Computed values

Hf2CN in Fd-3m, no. 227 / DFT (PBEsol) / E_f: -1.6 eV atom⁻¹
Ca2ZrTiO6 in P4mm, no. 99 / RPBE (remark: doubtful: it includes the strain energy of another functional's geometry) / E_f: -3.0 eV atom⁻¹
Zr4GeAs7 in Pm, no. 6 / DFT (r2SCAN) / E_f: -0.9 eV atom⁻¹
HfZrN2 in C2/m, no. 12 / PET-OMAD-S (machine-learned potential) / E_f: -2.0 eV atom⁻¹